Calculated properties

According to r2SCAN+rVV10, TlCdGeBr$_{5}$ (space group C2/c) has an occupied Ge 4s band center relative to the valence band maximum of -6.24 eV, a 4p-projected electron count per Ge site in the occupied bands of 1.6, a 4p-projected electron count per Br site in the occupied bands of 5.4 and an occupied Br 4p band center relative to the valence band maximum of -2.29 eV. At the r2SCAN shifted to the HSE06 gap level, AcOF (space group R$\bar{3}$m) shows an index of refraction at 589 nm for light polarized perpendicular to the c-axis of 1.81 and a n$_{c}$(589 nm) of 1.80. According to r2SCAN+rVV10, AuSn$_{2}$Sb$_{2}$ (space group Pbam) has a formation energy from the elements of 0.1 eV/atom. At the DFT-r2SCAN level, Pt5ZnAs (space group P4/mmm) shows an elastic tensor component C$_{11}$ of 294 GPa, an elastic tensor component C$_{12}$ of 194 GPa, an elastic tensor component C$_{13}$ of 171 GPa, an elastic tensor component C$_{33}$ of 278 GPa, an elastic tensor component C$_{44}$ of 80.7 GPa and an elastic tensor component C$_{66}$ of 108 GPa.